Tl3TaO4 [P63] / r2SCANh / high-frequency dielectric constant: 3.70 / min. optical phonon freq. (Γ point): 23 1/cm / ω_max(Γ) with LO–TO splitting: 848 1/cm
Pd2InAl [Fm-3m] / DFT (r2SCAN) / total magnetic moment per atom: 0.00 μB/atom
GaBaK [P-3m1], wavelength: 633, thickness: 10 / DFT-PBEsol / CIELAB a* − b*: -13.9
MgHf4N5 [I4/m] / DFT-PBEsol / E_form: -1.78 eV/atom
Ag2SrGeS4 [I222] / hybrid DFT (HSE06) / computed minimum direct band gap: 1.65 eV
RhSbAs [P21/c] / DFT (r2SCAN) / ρ: 8.40 g/cc / energy above the convex hull of competing phases: -25 meV atom⁻¹ / E_coh: 4.16 eV/atom [experimental value: density 8.55 g/cm³ (arsenopyrite, 298 K)]
FeCuCa2O3Se [P4/nmm] / hybrid DFT (HSE06) / computed minimum direct band gap: 2.19 eV / computed electronic band gap Eg with SOC included: 2.13 eV
Sc6Co5 [Immm], (100) surface / DFT (r2SCAN) / E_vac − EF: 3.94 eV